formula, space group, case, theory, remark, result
CaMg2, P63/mmc, "Hf substituting for Ca, 1 in 12", PW91, -, density of states within about 0.4 eV of the Fermi level 0.707 states/eV per atom
CuAuIn2, Cmmm, -, DFT (r2SCAN), -, density of states within about 0.4 eV of the Fermi level 0.354 states/eV per atom
Rb2PdTe2(100) surface, No. 71, 8.0 Å film, DFT-LDA, -, work function 3.12 eV
ZrNbCN, No. 160, "neutral C_N center, 28-atom cell", DFT (r2SCAN), -, density of states within about 0.4 eV of the Fermi level 0.301 states/eV per atom
AlGaO3, No. 155, "neutral H_i center, 40-atom cell, from the pure elements", MACE-MPA-0 (machine-learned potential), -, formation energy 0.89 eV
W3GeSi5, Cm, -, DFT (PBE), -, density of states within about 0.4 eV of the Fermi level 0.165 states/eV per atom
ordered In0.5AlGa0.5Se3, No. 8, "2D sheet, 1 layer", PBE+D3(BJ), doubtful, ionization energy 5.67 eV
ordered Sn0.5Si0.5C, No. 156, "neutral Vac_Sn center (site 1 of 3), 36-atom cell, from the pure elements", MACE-MPA-0+D3(BJ) (machine-learned potential), -, formation energy 4.06 eV